K2AgGaF6 [Fm-3m] by r²SCAN -> E_f -2.67 eV per atom
LiLuCu2As2 [P-3m1] by r²SCAN -> normalized first moment of the occupied As 4s projected density of states about EF -12.25 eV, As 4p orbital occupancy per atom 4.2, normalized first moment of the occupied As 4p projected density of states about EF -4.17 eV
La3Pt2B2N3 [I4/mmm] by r²SCAN -> electric field gradient Vzz at B -1.73 ×10²¹ V/m², EFG asymmetry parameter η at the B site 0.00, absolute value of eQV_zz/h at the boron nucleus 1.70 MHz, highest B NQR frequency 0.848 MHz
Nb14WPt [Cmmm] by r²SCAN -> electronic density of states at the Fermi level N(EF) 0.90 per eV per atom
Cs2BeTe2 [Ibam] by r2SCAN+rVV10 shifted to the HSE06 gap -> zero-frequency electronic refractive index 2.15, optical dielectric constant 4.62, n(589 nm) 2.27, optical birefringence (λ → ∞) 0.097, refractive-index anisotropy at 589 nm 0.121, Abbe's number 13
RbPuO3Cl [P21/m] by r2SCAN+U -> total magnetic moment per atom 0.33 μB per atom
Bi2RuO6 [C2/m] by r2SCAN shifted to the HSE06 gap -> lowest photon energy with direct absorption coefficient α_dir ≥ 10 μm⁻¹ 1.57 eV, ideal PCE at 0.5 μm absorber thickness (direct transitions only) 31.4 %
Mo2Se3S [P-6m2] by r2SCAN+rVV10 -> Mo 4d orbital occupancy per atom 5.2, DOS-weighted average of E − E_VBM over occupied Mo 4d states -3.14 eV, Se 4p orbital occupancy per atom 4.2, DOS-weighted average of E − E_VBM over occupied Se 4p states -3.45 eV, S 3p orbital occupancy per atom 4.3, DOS-weighted average of E − E_VBM over occupied S 3p states -4.11 eV
ThCoSn [P-62m] by r²SCAN -> σ_abs/V for a small spherical nanoparticle in water at λ = 400–700 nm 9.8 μm²/μm³, σ_abs/V for a small spherical nanoparticle in water at λ = 700–1350 nm 3.1 μm²/μm³
Sr2MgZn2Sn2(PO4)4 [P1] by r²SCAN -> bulk modulus K 47 GPa
AgPtAuO4 [Imma] by r²SCAN -> unscreened plasma frequency 0.51 eV, rms band velocity at the Fermi level 0.79 ×10⁵ m/s, interconnect figure of merit ρλ 167 ×10⁻¹⁶ Ω m², lowest Drude plasma frequency 0.19 eV, maximum Drude plasma frequency 0.69 eV, resistivity–mean free path product along the best axis 95.2 ×10⁻¹⁶ Ω m²
K2Cu3InF12 [C2/m] by r²SCAN -> nearest-neighbour bond length d(Cu–F) 1.87 Å, nearest-neighbour bond length d(In–F) 2.01 Å, nearest-neighbour bond length d(K–F) 2.57 Å